Compound, System, Method, Remark, Length of the new Al-F bond in the product [Å], Length of the new O-H bond in the product [Å]
amorphous Al₂O₃ with 7.2 × 10¹⁴ F atoms/cm², "etch step *AlF + *O + HF(g) + H2O(g) → *AlF-F + *O-H + H2O(g) (HF splitting its H-F bond over AlF and O, with H2O as the proton's relay), at a site with one Al that starts bonded to F at 1.78, O at 1.80, O at 1.88, O at 1.88 and O at 1.88 Å, 1.11 nm² cell", r2SCAN+rVV10, "a surface atom is also pulled from its site; one patch of a glass that a learned potential made; one site of one small amorphous model; the surface is metastable, as it has a lower form", 1.64, 0.97